[DFT (PBEsol)] Li2TaNbO6 (space group R3), +1% biaxial strain in the (0001) plane: atomic volume = 10.7 Å³/atom